Relaxed structures from a DFT study of the reaction N-H* + ZnMe2 → N-ZnMe* + CH4 (first ligand exchange) on β-Si3N4(0001) with 6.0 NH2 and 6.0 NH per nm²

They can include metastable forms, forms that only their symmetry keeps from distorting, and reference structures, such as a clean host or a free molecule. Many lattices were held, and may come from another functional. Learned potentials proposed many of the starting structures, and made any amorphous part.

A slab (2 C, 51 H, 69 N, 45 Si and 1 Zn atoms), relaxed in r2SCAN+rVV10 with the first 60 atoms held:
168
Lattice="13.1581 0 0 -6.5791 11.3953 0 0 0 25" pbc="T T F"
H 10.907 0.976 6
H 6.859 1.361 6
H 1.971 1.461 6
H 4.328 4.775 6
H 0.28 5.159 6
H 8.55 5.26 6
H -2.251 8.573 6
H 6.859 8.958 6
H 1.971 9.058 6
H 4.546 1.866 6.36
H -0.657 2.727 6.36
H 9.268 3.005 6.359
H -2.033 5.664 6.36
H 5.922 6.525 6.36
H 2.69 6.803 6.359
H 4.546 9.463 6.36
H -0.657 10.323 6.36
H -3.89 10.602 6.359
N 8.772 0 7.197
Si 10.487 0.212 7.197
Si 7.731 1.378 7.197
Si 1.52 2.207 7.197
N -0.203 2.392 7.197
N 4.609 2.426 7.197
N 8.752 2.779 7.197
N 2.193 3.798 7.197
Si 3.908 4.011 7.197
Si 1.152 5.177 7.197
Si 8.099 6.006 7.197
N -1.97 6.225 7.197
N 6.376 6.19 7.197
N 2.173 6.577 7.197
N -4.386 7.597 7.197
Si -2.672 7.809 7.197
Si 7.731 8.975 7.197
Si 1.52 9.804 7.197
N -0.203 9.989 7.197
N 4.609 10.023 7.197
N -4.406 10.375 7.197
N 4.386 0 8.649
N 10.985 1.02 8.649
N 1.97 1.372 8.649
N 6.782 1.406 8.649
Si 5.059 1.591 8.649
Si -1.152 2.42 8.649
Si 9.251 3.586 8.649
N -2.193 3.798 8.649
N 4.406 4.818 8.649
N 0.203 5.205 8.649
N 8.549 5.171 8.649
Si -1.52 5.39 8.649
Si 5.427 6.218 8.649
Si 2.672 7.384 8.649
N 4.386 7.597 8.649
N -2.173 8.617 8.649
N 1.97 8.969 8.649
N 6.782 9.003 8.649
Si 5.059 9.188 8.649
Si -1.152 10.017 8.649
Si -3.908 11.183 8.649
Si 10.491 0.199 10.096
Si 7.736 1.384 10.101
Si 1.507 2.208 10.101
N -0.219 2.392 10.092
N 4.619 2.413 10.094
N 8.76 2.789 10.099
N 2.194 3.798 10.13
Si 3.915 3.998 10.102
Si 1.161 5.19 10.101
Si 8.086 6.01 10.101
N -1.962 6.213 10.094
N 6.36 6.191 10.095
N 2.182 6.592 10.095
N -4.386 7.599 10.128
Si -2.665 7.799 10.102
Si 7.738 8.989 10.103
Si 1.504 9.803 10.102
N -0.22 9.987 10.094
N 4.62 10.011 10.098
N -4.399 10.389 10.094
N 2.193 11.393 10.126
N 10.982 1.01 11.546
N 4.384 -0.001 11.646
N 1.951 1.375 11.554
N 6.794 1.4 11.552
Si 5.076 1.585 11.555
Si -1.163 2.412 11.55
Si 9.246 3.606 11.552
N -2.192 3.802 11.649
N 4.409 4.803 11.555
N 0.217 5.217 11.553
N 8.54 5.184 11.556
Si -1.501 5.388 11.552
Si 5.413 6.208 11.555
Si 2.666 7.404 11.558
N -2.166 8.599 11.556
N 1.951 8.977 11.556
N 6.797 9.016 11.559
Si 5.079 9.188 11.562
Si -1.163 10.007 11.556
Si -3.913 11.197 11.556
N 4.386 7.602 11.653
N -0.154 2.43 12.929
N 4.564 2.453 12.934
N 8.729 2.73 12.925
N 6.419 6.212 12.937
N -2.011 6.253 12.936
N 2.172 6.522 12.935
N -0.161 10.016 12.937
N 4.574 10.061 12.949
N -4.406 10.322 12.938
Si 10.463 0.223 12.998
Si 7.71 1.362 13.027
Si 1.541 2.209 13.016
Si 3.899 4.026 13.02
Si 1.147 5.16 13.015
Si 8.111 6.015 13.015
Si -2.676 7.827 13.021
Si 7.725 8.958 13.026
Si 1.531 9.802 13.026
N 8.768 0.004 13.176
N 2.194 3.797 13.179
N -4.379 7.595 13.178
H 4.15 1.821 13.62
H -0.473 3.124 13.607
H -2.375 5.612 13.638
H 2.925 6.483 13.623
H 6.084 6.897 13.617
H 4.148 9.427 13.628
H -3.648 10.28 13.621
H -0.501 10.685 13.63
H 9.109 3.117 13.779
N 6.725 1.301 14.434
N 2.09 1.375 14.423
N 4.329 4.93 14.425
N 0.143 5.086 14.424
N -2.24 8.723 14.428
N 6.731 8.865 14.426
N 2.092 8.968 14.415
N 11.035 1.003 14.47
H 12.054 1.02 14.454
H 10.759 1.981 14.512
N 8.619 5.171 14.453
H 1.798 0.417 14.558
H 6.04 2.033 14.56
H 5.302 5.161 14.568
H -0.488 5.862 14.576
H 1.795 8.017 14.576
H -1.265 8.935 14.583
H 6.04 9.577 14.61
H 8.019 4.419 14.771
H 8.79 5.795 15.233
H 7.234 1.117 15.291
H 2.046 1.905 15.283
H 3.887 4.628 15.283
H 0.647 4.862 15.272
H -2.707 8.452 15.282
H 7.182 8.566 15.28
H 2.202 9.49 15.274
H 4.344 9.221 16.048
H 8.913 2.586 16.089
Zn 10.159 0.305 16.372
C 4.404 9.984 16.831
C 9.078 1.862 16.896
H 5.472 10.151 17.033
H 8.098 1.607 17.315
H 9.611 2.399 17.693
H 3.978 9.55 17.741

A slab (1 C, 47 H, 69 N, 45 Si and 1 Zn atoms), relaxed in r2SCAN+rVV10 with the first 60 atoms held:
163
Lattice="13.1581 0 0 -6.5791 11.3953 0 0 0 25" pbc="T T F"
H 10.907 0.976 6
H 6.859 1.361 6
H 1.971 1.461 6
H 4.328 4.775 6
H 0.28 5.159 6
H 8.55 5.26 6
H -2.251 8.573 6
H 6.859 8.958 6
H 1.971 9.058 6
H 4.546 1.866 6.36
H -0.657 2.727 6.36
H 9.269 3.005 6.359
H -2.033 5.664 6.36
H 5.922 6.525 6.36
H 2.689 6.803 6.359
H 4.546 9.463 6.36
H -0.657 10.323 6.36
H -3.89 10.602 6.359
N 8.772 0 7.197
Si 10.487 0.212 7.197
Si 7.731 1.379 7.197
Si 1.52 2.207 7.197
N -0.203 2.392 7.197
N 4.609 2.426 7.197
N 8.752 2.779 7.197
N 2.193 3.798 7.197
Si 3.908 4.011 7.197
Si 1.152 5.177 7.197
Si 8.099 6.006 7.197
N -1.97 6.225 7.197
N 6.376 6.191 7.197
N 2.173 6.577 7.197
N -4.386 7.597 7.197
Si -2.672 7.809 7.197
Si 7.731 8.975 7.197
Si 1.52 9.804 7.197
N -0.203 9.989 7.197
N 4.609 10.023 7.197
N -4.406 10.375 7.197
N 4.386 0 8.649
N 10.985 1.02 8.649
N 1.97 1.372 8.649
N 6.783 1.406 8.649
Si 5.059 1.591 8.649
Si -1.152 2.42 8.649
Si 9.251 3.586 8.649
N -2.193 3.799 8.649
N 4.406 4.818 8.649
N 0.203 5.205 8.649
N 8.549 5.171 8.649
Si -1.52 5.389 8.649
Si 5.427 6.218 8.649
Si 2.672 7.384 8.649
N 4.386 7.597 8.649
N -2.173 8.617 8.649
N 1.97 8.969 8.649
N 6.782 9.003 8.649
Si 5.059 9.188 8.649
Si -1.152 10.017 8.649
Si -3.908 11.183 8.649
Si 10.499 0.195 10.107
Si 7.743 1.391 10.1
Si 1.503 2.21 10.099
N -0.221 2.39 10.095
N 4.622 2.417 10.091
N 8.762 2.793 10.094
N 2.194 3.799 10.128
Si 3.915 3.999 10.1
Si 1.16 5.188 10.1
Si 8.086 6.008 10.101
N -1.962 6.211 10.094
N 6.36 6.191 10.096
N 2.183 6.589 10.094
N -4.387 7.599 10.131
Si -2.666 7.796 10.1
Si 7.733 8.989 10.105
Si 1.507 9.806 10.094
N -0.216 9.989 10.089
N 4.618 10.002 10.106
N -4.4 10.39 10.09
N 2.195 11.394 10.131
Si 5.085 1.592 11.549
Si -1.169 10.012 11.542
Si -3.902 11.211 11.538
N 4.392 0.01 11.623
N 10.985 0.995 11.564
N 1.954 1.382 11.551
N 6.803 1.427 11.556
Si -1.168 2.396 11.559
Si 9.25 3.6 11.555
N -2.19 3.796 11.646
N 4.414 4.799 11.555
N 0.217 5.222 11.554
N 8.533 5.174 11.554
Si -1.503 5.382 11.553
Si 5.418 6.206 11.557
Si 2.67 7.396 11.553
N -2.16 8.599 11.552
N 1.942 8.966 11.55
N 6.8 9.018 11.569
Si 5.071 9.207 11.604
N 4.387 7.594 11.669
N -0.157 2.417 12.938
N 4.564 2.446 12.932
N 8.765 2.731 12.943
N -2.011 6.249 12.936
N 6.431 6.22 12.938
N 2.179 6.523 12.944
N -0.17 10.045 12.924
N -4.367 10.332 12.917
Si 10.505 0.172 13.031
Si 7.736 1.37 13.017
Si 1.537 2.209 13.015
Si 3.899 4.016 13.014
Si 1.142 5.158 13.016
Si 8.127 6.01 13.017
Si -2.67 7.823 13.015
Si 7.763 8.978 13.007
Si 1.519 9.835 12.979
N 4.554 10.005 12.997
N 8.778 0.002 13.182
N 2.193 3.799 13.178
N -4.375 7.597 13.174
H 4.14 1.812 13.611
H 9.542 2.652 13.603
H -0.498 3.094 13.621
H -2.44 5.618 13.615
H 2.959 6.415 13.599
H -3.612 10.29 13.601
H -0.497 10.747 13.592
H 6.067 6.849 13.65
N 10.917 1.118 14.427
N 6.726 1.296 14.421
N 2.108 1.376 14.417
N 4.337 4.92 14.411
N 0.144 5.093 14.423
N 8.688 5.18 14.424
H 1.638 7.993 14.439
N -2.231 8.73 14.419
N 1.978 8.951 14.418
H 1.821 0.414 14.541
H 6.051 2.042 14.535
H 8.397 4.219 14.543
H -0.542 5.825 14.549
Zn 4.185 8.802 14.466
H -1.256 8.964 14.541
N 6.844 9.012 14.467
H 11.894 1.339 14.565
H 5.31 5.133 14.572
H 6.396 9.892 14.686
H 10.481 0.816 15.289
H 7.229 1.124 15.282
H 2.045 1.9 15.28
H 3.856 4.69 15.269
H 0.633 4.884 15.284
H 8.615 5.705 15.286
H -2.653 8.411 15.281
H 7.31 8.636 15.281
H 1.71 9.435 15.269
H 5.276 7.119 16.087
C 4.428 7.808 16.129
H 3.536 7.231 16.399
H 4.625 8.509 16.951

A slab (1 C, 47 H, 69 N, 45 Si and 1 Zn atoms), relaxed in r2SCAN+rVV10 with the first 60 atoms held:
163
Lattice="13.1581 0 0 -6.5791 11.3953 0 0 0 25" pbc="T T F"
H 10.907 0.976 6
H 6.859 1.361 6
H 1.971 1.461 6
H 4.328 4.775 6
H 0.28 5.159 6
H 8.55 5.26 6
H -2.251 8.573 6
H 6.859 8.958 6
H 1.971 9.058 6
H 4.546 1.866 6.36
H -0.657 2.727 6.36
H 9.269 3.005 6.359
H -2.033 5.664 6.36
H 5.922 6.525 6.36
H 2.689 6.803 6.359
H 4.546 9.463 6.36
H -0.657 10.323 6.36
H -3.89 10.602 6.359
N 8.772 0 7.197
Si 10.487 0.212 7.197
Si 7.731 1.379 7.197
Si 1.52 2.207 7.197
N -0.203 2.392 7.197
N 4.609 2.426 7.197
N 8.752 2.779 7.197
N 2.193 3.798 7.197
Si 3.908 4.011 7.197
Si 1.152 5.177 7.197
Si 8.099 6.006 7.197
N -1.97 6.225 7.197
N 6.376 6.191 7.197
N 2.173 6.577 7.197
N -4.386 7.597 7.197
Si -2.672 7.809 7.197
Si 7.731 8.975 7.197
Si 1.52 9.804 7.197
N -0.203 9.989 7.197
N 4.609 10.023 7.197
N -4.406 10.375 7.197
N 4.386 0 8.649
N 10.985 1.02 8.649
N 1.97 1.372 8.649
N 6.783 1.406 8.649
Si 5.059 1.591 8.649
Si -1.152 2.42 8.649
Si 9.251 3.586 8.649
N -2.193 3.799 8.649
N 4.406 4.818 8.649
N 0.203 5.205 8.649
N 8.549 5.171 8.649
Si -1.52 5.389 8.649
Si 5.427 6.218 8.649
Si 2.672 7.384 8.649
N 4.386 7.597 8.649
N -2.173 8.617 8.649
N 1.97 8.969 8.649
N 6.782 9.003 8.649
Si 5.059 9.188 8.649
Si -1.152 10.017 8.649
Si -3.908 11.183 8.649
Si 10.5 0.194 10.107
Si 7.744 1.391 10.1
Si 1.502 2.211 10.098
N -0.222 2.392 10.096
N 4.623 2.418 10.091
N 8.762 2.794 10.095
N 2.192 3.801 10.126
Si 3.913 3.999 10.098
Si 1.158 5.188 10.1
Si 8.087 6.009 10.101
N -1.963 6.211 10.093
N 6.36 6.191 10.097
N 2.183 6.589 10.094
N -4.387 7.599 10.128
Si -2.667 7.797 10.1
Si 7.732 8.988 10.112
Si 1.506 9.806 10.093
N -0.217 9.989 10.09
N 4.62 10.001 10.106
N -4.401 10.39 10.088
N 2.195 11.393 10.131
N 1.957 1.386 11.547
Si 5.086 1.59 11.546
N 1.941 8.965 11.55
Si -1.172 10.008 11.542
Si -3.901 11.214 11.531
N 4.394 0.009 11.617
N 10.983 0.998 11.563
N 6.804 1.427 11.556
Si -1.169 2.4 11.558
Si 9.249 3.603 11.557
N -2.191 3.799 11.648
N 4.408 4.799 11.555
N 0.216 5.223 11.554
N 8.531 5.176 11.555
Si -1.505 5.386 11.555
Si 5.416 6.203 11.555
Si 2.669 7.395 11.552
N -2.162 8.597 11.551
N 6.805 9.016 11.581
Si 5.08 9.207 11.602
N 4.387 7.595 11.675
N -0.158 2.414 12.936
N 4.563 2.441 12.931
N 8.762 2.733 12.945
N 6.428 6.206 12.937
N -2.008 6.256 12.937
N 2.18 6.521 12.945
N -0.173 10.039 12.927
N -4.37 10.345 12.905
Si 10.503 0.177 13.029
Si 7.734 1.373 13.019
Si 1.535 2.202 13.016
Si 3.895 4.008 13.01
Si 1.14 5.155 13.016
Si 8.128 6.014 13.018
Si -2.676 7.829 13.02
Si 7.771 8.992 13.037
Si 1.515 9.84 12.972
N 4.55 10.008 12.99
N 8.777 0.003 13.184
N 2.191 3.796 13.177
N -4.38 7.597 13.165
H 4.136 1.805 13.607
H 9.536 2.661 13.608
H -0.501 3.086 13.625
H -2.431 5.625 13.619
H 2.963 6.404 13.595
H -3.641 10.339 13.616
H -0.505 10.734 13.598
H 6.011 6.755 13.682
N 10.917 1.117 14.429
N 6.724 1.295 14.422
N 2.101 1.373 14.422
N 4.34 4.9 14.416
N 0.143 5.093 14.424
N 8.682 5.191 14.428
H 1.619 7.992 14.424
N -2.251 8.731 14.422
Zn 4.119 8.783 14.408
N 1.977 8.946 14.415
H 6.043 2.034 14.534
H 1.791 0.421 14.572
H 11.896 1.326 14.571
H 8.393 4.233 14.571
H 5.324 5.047 14.595
H -0.542 5.825 14.554
H -1.286 8.961 14.604
N 7.028 9.167 14.57
H 6.339 9.901 14.666
H 6.788 8.381 15.151
H 10.478 0.811 15.288
H 7.229 1.131 15.284
H 2.054 1.913 15.276
H 3.85 4.648 15.264
H 0.625 4.868 15.284
H 8.669 5.73 15.283
H -2.781 8.541 15.26
H 1.691 9.429 15.262
H 5.351 7.055 15.951
C 4.53 7.775 16.032
H 3.65 7.213 16.363
H 4.797 8.474 16.835

A slab (1 C, 47 H, 69 N, 45 Si and 1 Zn atoms), relaxed in r2SCAN+rVV10 with the first 60 atoms held:
163
Lattice="13.1581 0 0 -6.5791 11.3953 0 0 0 25" pbc="T T F"
H 10.907 0.976 6
H 6.859 1.361 6
H 1.971 1.461 6
H 4.328 4.775 6
H 0.28 5.159 6
H 8.55 5.26 6
H -2.251 8.573 6
H 6.859 8.958 6
H 1.971 9.058 6
H 4.546 1.866 6.36
H -0.657 2.727 6.36
H 9.269 3.005 6.359
H -2.033 5.664 6.36
H 5.922 6.525 6.36
H 2.689 6.803 6.359
H 4.546 9.463 6.36
H -0.657 10.323 6.36
H -3.89 10.602 6.359
N 8.772 0 7.197
Si 10.487 0.212 7.197
Si 7.731 1.379 7.197
Si 1.52 2.207 7.197
N -0.203 2.392 7.197
N 4.609 2.426 7.197
N 8.752 2.779 7.197
N 2.193 3.798 7.197
Si 3.908 4.011 7.197
Si 1.152 5.177 7.197
Si 8.099 6.006 7.197
N -1.97 6.225 7.197
N 6.376 6.191 7.197
N 2.173 6.577 7.197
N -4.386 7.597 7.197
Si -2.672 7.809 7.197
Si 7.731 8.975 7.197
Si 1.52 9.804 7.197
N -0.203 9.989 7.197
N 4.609 10.023 7.197
N -4.406 10.375 7.197
N 4.386 0 8.649
N 10.985 1.02 8.649
N 1.97 1.372 8.649
N 6.783 1.406 8.649
Si 5.059 1.591 8.649
Si -1.152 2.42 8.649
Si 9.251 3.586 8.649
N -2.193 3.799 8.649
N 4.406 4.818 8.649
N 0.203 5.205 8.649
N 8.549 5.171 8.649
Si -1.52 5.389 8.649
Si 5.427 6.218 8.649
Si 2.672 7.384 8.649
N 4.386 7.597 8.649
N -2.173 8.617 8.649
N 1.97 8.969 8.649
N 6.782 9.003 8.649
Si 5.059 9.188 8.649
Si -1.152 10.017 8.649
Si -3.908 11.183 8.649
N 8.77 0 10.13
Si 10.492 0.197 10.1
Si 7.739 1.388 10.094
Si 1.506 2.206 10.1
N -0.217 2.386 10.092
N 4.614 2.411 10.093
N 8.761 2.789 10.089
N 2.193 3.797 10.129
Si 3.913 3.998 10.099
Si 1.162 5.19 10.099
Si 8.085 6.007 10.1
N -1.96 6.213 10.091
N 6.36 6.19 10.094
N 2.181 6.592 10.095
N -4.384 7.596 10.13
Si -2.661 7.802 10.105
Si 7.738 8.985 10.1
Si 1.498 9.802 10.107
N -0.226 9.991 10.108
N 4.617 10.008 10.093
N -4.398 10.388 10.095
N 6.793 1.431 11.548
Si 9.257 3.603 11.542
Si -1.498 5.374 11.541
N 10.993 0.993 11.556
N 1.952 1.374 11.555
Si 5.069 1.584 11.552
Si -1.161 2.398 11.552
N -2.186 3.79 11.628
N 4.412 4.798 11.553
N 0.219 5.214 11.552
N 8.528 5.168 11.551
Si 5.412 6.206 11.553
Si 2.661 7.408 11.558
N 4.383 7.594 11.646
N -2.172 8.597 11.567
N 1.956 8.981 11.56
N 6.791 9.015 11.552
Si 5.07 9.181 11.554
Si -1.141 9.999 11.609
Si -3.911 11.195 11.556
N 4.383 -0.001 11.665
N -0.161 2.416 12.937
N 4.555 2.448 12.94
N 8.786 2.72 12.923
N -2.023 6.221 12.922
N 6.415 6.209 12.936
N 2.171 6.523 12.937
N 4.562 10.038 12.942
N -4.411 10.313 12.937
Si 10.476 0.214 13.017
Si 7.756 1.364 12.977
Si 1.532 2.209 13.014
Si 3.894 4.029 13.015
Si 1.144 5.161 13.016
Si 8.108 5.996 13.013
Si -2.693 7.785 13.002
Si 7.715 8.95 13.014
Si 1.485 9.805 13.027
N -0.185 10.032 13
N 2.192 3.797 13.179
N 8.76 7.587 13.167
N 2.191 11.39 13.181
H 4.075 1.825 13.595
H 9.557 2.652 13.591
H -0.496 3.104 13.614
H -2.442 5.588 13.605
H 2.927 6.484 13.623
H 6.084 6.898 13.615
H 4.107 9.405 13.603
H -3.678 10.303 13.642
N 10.915 1.124 14.422
N 2.106 1.376 14.416
N 6.749 1.422 14.405
H 6.066 2.177 14.387
N 4.337 4.925 14.423
N 0.139 5.081 14.419
N 8.677 5.165 14.417
N 6.718 8.876 14.421
N 2.1 8.98 14.426
H 11.897 1.336 14.543
H 8.392 4.202 14.536
H 5.316 5.149 14.547
H -0.549 5.81 14.547
N -2.234 8.586 14.462
H 6.031 9.608 14.544
H 1.781 0.431 14.57
H 1.796 8.027 14.574
Zn -0.918 10.891 14.563
H -1.258 8.506 14.721
H 10.506 0.779 15.281
H 7.29 1.465 15.264
H 2.083 1.917 15.27
H 3.917 4.598 15.284
H 0.629 4.875 15.28
H 8.602 5.688 15.28
H -2.82 8.369 15.258
H 7.204 8.667 15.283
H 2.063 9.516 15.284
H 4.232 0.613 16.322
C -1.656 11.158 16.351
H -2.201 10.302 16.758
H 5.716 0.023 17.065

A slab (1 C, 47 H, 69 N, 45 Si and 1 Zn atoms), relaxed in r2SCAN+rVV10 with the first 60 atoms held:
163
Lattice="13.1581 0 0 -6.5791 11.3953 0 0 0 25" pbc="T T F"
H 10.907 0.976 6
H 6.859 1.361 6
H 1.971 1.461 6
H 4.328 4.775 6
H 0.28 5.159 6
H 8.55 5.26 6
H -2.251 8.573 6
H 6.859 8.958 6
H 1.971 9.058 6
H 4.546 1.866 6.36
H -0.657 2.727 6.36
H 9.268 3.005 6.359
H -2.033 5.664 6.36
H 5.922 6.525 6.36
H 2.69 6.803 6.359
H 4.546 9.463 6.36
H -0.657 10.323 6.36
H -3.89 10.602 6.359
N 8.772 0 7.197
Si 10.487 0.212 7.197
Si 7.731 1.378 7.197
Si 1.52 2.207 7.197
N -0.203 2.392 7.197
N 4.609 2.426 7.197
N 8.752 2.779 7.197
N 2.193 3.798 7.197
Si 3.908 4.011 7.197
Si 1.152 5.177 7.197
Si 8.099 6.006 7.197
N -1.97 6.225 7.197
N 6.376 6.19 7.197
N 2.173 6.577 7.197
N -4.386 7.597 7.197
Si -2.672 7.809 7.197
Si 7.731 8.975 7.197
Si 1.52 9.804 7.197
N -0.203 9.989 7.197
N 4.609 10.023 7.197
N -4.406 10.375 7.197
N 4.386 0 8.649
N 10.985 1.02 8.649
N 1.97 1.372 8.649
N 6.782 1.406 8.649
Si 5.059 1.591 8.649
Si -1.152 2.42 8.649
Si 9.251 3.586 8.649
N -2.193 3.798 8.649
N 4.406 4.818 8.649
N 0.203 5.205 8.649
N 8.549 5.171 8.649
Si -1.52 5.39 8.649
Si 5.427 6.218 8.649
Si 2.672 7.384 8.649
N 4.386 7.597 8.649
N -2.173 8.617 8.649
N 1.97 8.969 8.649
N 6.782 9.003 8.649
Si 5.059 9.188 8.649
Si -1.152 10.017 8.649
Si -3.908 11.183 8.649
N 8.77 -0.001 10.13
Si 10.492 0.196 10.1
Si 7.739 1.388 10.094
Si 1.506 2.207 10.1
N -0.217 2.385 10.092
N 4.614 2.411 10.094
N 8.76 2.789 10.089
N 2.194 3.797 10.128
Si 3.913 3.998 10.1
Si 1.163 5.19 10.099
Si 8.085 6.007 10.1
N -1.96 6.213 10.091
N 6.36 6.191 10.094
N 2.181 6.593 10.096
N -4.384 7.597 10.131
Si -2.661 7.802 10.106
Si 7.738 8.986 10.101
Si 1.498 9.802 10.108
N -0.226 9.992 10.106
N 4.617 10.008 10.094
N -4.397 10.388 10.097
Si -1.163 2.397 11.55
Si 9.255 3.603 11.542
Si -1.498 5.371 11.538
N 10.993 0.991 11.556
N 1.95 1.375 11.556
N 6.794 1.432 11.55
Si 5.071 1.587 11.554
N -2.187 3.788 11.624
N 4.413 4.798 11.554
N 0.22 5.214 11.551
N 8.528 5.169 11.552
Si 5.413 6.207 11.554
Si 2.66 7.41 11.559
N 4.382 7.595 11.647
N -2.169 8.594 11.569
N 1.949 8.982 11.564
N 6.793 9.015 11.555
Si 5.072 9.181 11.556
Si -1.141 9.997 11.604
Si -3.913 11.197 11.558
N 4.383 0 11.67
N -0.164 2.421 12.934
N 4.559 2.449 12.944
N 8.785 2.721 12.924
N -2.025 6.214 12.918
N 6.418 6.213 12.936
N 2.171 6.524 12.938
N 4.561 10.036 12.944
N -4.409 10.313 12.939
Si 10.477 0.212 13.017
Si 7.758 1.364 12.979
Si 1.528 2.213 13.014
Si 3.895 4.029 13.017
Si 1.144 5.162 13.015
Si 8.111 5.998 13.015
Si -2.685 7.78 13.007
Si 7.72 8.949 13.017
Si 1.476 9.809 13.031
N -0.192 10.044 12.998
N 2.193 3.799 13.178
N 8.767 7.587 13.174
N 2.191 11.389 13.182
H 4.075 1.828 13.598
H 9.557 2.652 13.591
H -0.5 3.106 13.612
H -2.442 5.581 13.601
H 2.928 6.481 13.621
H 6.086 6.901 13.615
H 4.102 9.403 13.602
H -3.68 10.31 13.65
N 10.918 1.123 14.421
N 2.093 1.381 14.411
N 6.76 1.411 14.415
H 6.098 2.183 14.431
N 4.338 4.927 14.424
N 0.138 5.083 14.418
N 8.677 5.165 14.419
N 6.721 8.876 14.423
N 2.091 8.979 14.427
H 11.901 1.335 14.539
H 8.394 4.203 14.541
H -0.551 5.811 14.545
N -2.196 8.562 14.465
H 6.032 9.607 14.544
Zn -1.05 10.966 14.467
H 1.787 0.432 14.569
H 5.316 5.151 14.551
H 1.792 8.023 14.568
H -1.209 8.508 14.683
H 10.512 0.776 15.281
H 7.308 1.402 15.269
H 2.129 1.911 15.27
H 3.911 4.608 15.284
H 0.625 4.874 15.28
H 8.611 5.69 15.281
H -2.753 8.342 15.281
H 7.208 8.673 15.286
H 2.046 9.509 15.288
H -3.058 10.888 16.084
C -2.027 11.25 16.135
H 4.524 0.911 16.424
H -1.536 10.702 16.951

A slab (1 C, 47 H, 69 N, 45 Si and 1 Zn atoms), relaxed in r2SCAN+rVV10 with the first 60 atoms held:
163
Lattice="13.1581 0 0 -6.5791 11.3953 0 0 0 25" pbc="T T F"
H 10.907 0.976 6
H 6.859 1.361 6
H 1.971 1.461 6
H 4.328 4.775 6
H 0.28 5.159 6
H 8.55 5.26 6
H -2.251 8.573 6
H 6.859 8.958 6
H 1.971 9.058 6
H 4.546 1.866 6.36
H -0.657 2.727 6.36
H 9.268 3.005 6.359
H -2.033 5.664 6.36
H 5.922 6.525 6.36
H 2.69 6.803 6.359
H 4.546 9.463 6.36
H -0.657 10.323 6.36
H -3.89 10.602 6.359
N 8.772 0 7.197
Si 10.487 0.212 7.197
Si 7.731 1.378 7.197
Si 1.52 2.207 7.197
N -0.203 2.392 7.197
N 4.609 2.426 7.197
N 8.752 2.779 7.197
N 2.193 3.798 7.197
Si 3.908 4.011 7.197
Si 1.152 5.177 7.197
Si 8.099 6.006 7.197
N -1.97 6.225 7.197
N 6.376 6.19 7.197
N 2.173 6.577 7.197
N -4.386 7.597 7.197
Si -2.672 7.809 7.197
Si 7.731 8.975 7.197
Si 1.52 9.804 7.197
N -0.203 9.989 7.197
N 4.609 10.023 7.197
N -4.406 10.375 7.197
N 4.386 0 8.649
N 10.985 1.02 8.649
N 1.97 1.372 8.649
N 6.782 1.406 8.649
Si 5.059 1.591 8.649
Si -1.152 2.42 8.649
Si 9.251 3.586 8.649
N -2.193 3.798 8.649
N 4.406 4.818 8.649
N 0.203 5.205 8.649
N 8.549 5.171 8.649
Si -1.52 5.39 8.649
Si 5.427 6.218 8.649
Si 2.672 7.384 8.649
N 4.386 7.597 8.649
N -2.173 8.617 8.649
N 1.97 8.969 8.649
N 6.782 9.003 8.649
Si 5.059 9.188 8.649
Si -1.152 10.017 8.649
Si -3.908 11.183 8.649
N 8.772 0.001 10.13
Si 10.493 0.2 10.101
Si 7.738 1.391 10.101
Si 1.505 2.207 10.102
N -0.219 2.391 10.094
N 4.618 2.414 10.095
N 8.76 2.792 10.094
N 2.194 3.798 10.138
Si 3.915 3.999 10.104
Si 1.159 5.189 10.102
Si 8.085 6.006 10.102
N -1.963 6.211 10.095
N 6.359 6.187 10.095
N 2.182 6.589 10.092
N -4.386 7.596 10.131
Si -2.665 7.796 10.102
Si 7.738 8.987 10.101
Si 1.505 9.805 10.101
N -0.219 9.989 10.094
N 4.618 10.01 10.094
N -4.399 10.39 10.094
N 4.386 0 11.646
N 10.99 1.001 11.556
N 1.951 1.376 11.557
N 6.794 1.421 11.556
Si 5.075 1.587 11.555
Si -1.165 2.408 11.553
Si 9.246 3.601 11.556
N -2.194 3.797 11.647
N 4.409 4.8 11.562
N 0.216 5.214 11.551
N 8.53 5.173 11.556
Si -1.503 5.384 11.556
Si 5.416 6.207 11.556
Si 2.669 7.401 11.551
N 4.387 7.598 11.645
N -2.167 8.598 11.556
N 1.953 8.974 11.553
N 6.795 9.017 11.555
Si 5.076 9.184 11.555
Si -1.163 10.004 11.555
Si -3.911 11.198 11.555
N -0.158 2.423 12.934
N 4.553 2.449 12.936
N 8.755 2.722 12.937
N -2.012 6.249 12.937
N 6.424 6.226 12.937
N 2.175 6.521 12.925
N -0.158 10.017 12.936
N 4.561 10.047 12.937
N -4.4 10.316 12.934
Si 10.476 0.225 13.018
Si 7.723 1.361 13.018
Si 1.535 2.203 13.021
Si 3.897 4.025 13.026
Si 1.123 5.178 13.029
Si 8.119 6.006 13.019
Si -2.678 7.82 13.019
Si 7.726 8.957 13.016
Si 1.536 9.803 13.017
N 2.187 3.798 13.221
N -4.383 7.595 13.181
N 2.193 11.393 13.183
H 4.135 1.809 13.614
H 9.514 2.674 13.618
H -0.501 3.105 13.612
H -2.413 5.617 13.631
H 2.917 6.491 13.624
H 6.095 6.922 13.609
H 4.138 9.412 13.616
H -3.637 10.263 13.612
H -0.495 10.698 13.618
N 10.92 1.128 14.424
N 6.72 1.292 14.423
N 2.085 1.35 14.415
N 4.357 4.923 14.431
N 8.676 5.171 14.425
N -2.24 8.726 14.424
N 6.722 8.888 14.421
N 2.095 8.966 14.422
H 1.789 0.391 14.529
N 0.217 5.103 14.476
H 5.336 5.175 14.497
H 6.049 9.632 14.547
H 11.903 1.329 14.553
H 6.053 2.041 14.554
H 8.366 4.216 14.55
H -0.487 5.81 14.642
H 1.77 8.017 14.555
H -1.257 8.929 14.553
H 10.494 0.8 15.281
H 7.217 1.083 15.279
H 2.111 1.85 15.293
H 4.022 4.541 15.307
H 8.599 5.701 15.284
H -2.663 8.394 15.281
H 7.216 8.685 15.28
H 2.034 9.501 15.278
Zn 1.251 4.357 15.776
H 3.151 3.085 16.886
C 2.236 3.584 17.223
H 1.637 2.844 17.761
H 2.53 4.355 17.942
